Compound	Space group	Case	Method	Remark	Result
HfTa2C3	P-3m1	-1% uniaxial strain along [1-100]	GGA-PBEsol	-	density of states within about 0.2 eV of the Fermi energy 0.276 states/eV per atom; energy relative to the unstrained structure 1.801 meV atom⁻¹; uniaxial stress (+ tensile, − compressive) -5.041 GPa
monoclinic intermetallic W3Ta	P2/m, monoclinic	lattice fixed to that of W3Mo	GGA-PBE	-	density of states within about 0.2 eV of the Fermi energy 0.346 states/eV per atom; avg. Fermi velocity v_F 7.774 10⁵ m/s
rock-salt ScN	Fm-3m	-	PBE+SOC	-	density of states within about 0.2 eV of the Fermi energy 0.020 states/eV per atom
tetragonal intermetallic CoPtMnNi	P4mm, tetragonal	-	GGA-PBE	-	density of states within about 0.2 eV of the Fermi energy 1.459 states/eV per atom; avg. Fermi velocity v_F 1.944 10⁵ m/s; spin polarization near the Fermi level -3.55 %; largest local spin magnetic moment μ_spin 2.889 μB; isotropically averaged Drude plasma energy 4.574 eV; ab-plane unscreened plasma frequency 4.663 eV
orthorhombic scandium niobium hydride ScNbH2	Pmmm, orthorhombic	(100)-plane biaxial strain: +2.4%	GGA-PBE	-	density of states within about 0.2 eV of the Fermi energy 0.461 states/eV per atom; energy relative to the unstrained structure 9.894 meV atom⁻¹; average in-plane normal stress (+ tensile, − compressive) 5.740 GPa
trigonal C3 Si3 Sn1 Ti1	P3m1, trigonal	-	rVV10	-	density of states within about 0.2 eV of the Fermi energy 0.348 states/eV per atom; spin polarization near the Fermi level 39.76 %; largest local spin magnetic moment μ_spin 0.206 μB
tetragonal Ge1 Ir1 Ru1 Si1	P4mm, tetragonal	-	GGA-PBE	-	density of states within about 0.2 eV of the Fermi energy 0.497 states/eV per atom; avg. Fermi velocity v_F 4.742 10⁵ m/s
orthorhombic Ge1 S4 Te1	Cmmm, orthorhombic	-	GGA-PBEsol	-	density of states within about 0.2 eV of the Fermi energy 0.298 states/eV per atom
hexagonal intermetallic RuIr	P-6m2, hexagonal	(0001)-plane biaxial strain: -3.6%	GGA-PBE	-	density of states within about 0.2 eV of the Fermi energy 0.990 states/eV per atom; avg. Fermi velocity v_F 5.466 10⁵ m/s; average in-plane normal stress (+ tensile, − compressive) -30.59 GPa
tetragonal barium neodymium vanadium oxide BaNdV2O5	P4/mmm, tetragonal	-	GGA-PBEsol	doubtful: the run may have ended in a false, metastable or unconverged electronic or spin state	density of states within about 0.2 eV of the Fermi energy 1.390 states/eV per atom
B2 NiAl	Pm-3m	-	GGA-PBE	-	density of states within about 0.2 eV of the Fermi energy 0.425 states/eV per atom; avg. Fermi velocity v_F 7.260 10⁵ m/s
orthorhombic ordered Zr0.5Hf0.5Si	Pmmm, orthorhombic	-	r2SCAN+rVV10	-	density of states within about 0.2 eV of the Fermi energy 0.403 states/eV per atom; avg. Fermi velocity v_F 4.466 10⁵ m/s
cubic Mn (manganese metal)	Fm-3m, cubic	external pressure of 6 GPa	AM05	doubtful	density of states within about 0.2 eV of the Fermi energy 1.403 states/eV per atom; avg. Fermi velocity v_F 4.225 10⁵ m/s
tetragonal intermetallic AlCu	P4/nmm, tetragonal	-	RPBE	-	density of states within about 0.2 eV of the Fermi energy 0.261 states/eV per atom; avg. Fermi velocity v_F 8.736 10⁵ m/s
TaMoS4	-	sheet, +0.8% biaxial strain in its plane	WC	-	density of states within about 0.2 eV of the Fermi energy 0.417 states/eV per atom
orthorhombic Au1 I1 Te2	Pmma, orthorhombic	-	GGA-PBE	doubtful	density of states within about 0.2 eV of the Fermi energy 0.121 states/eV per atom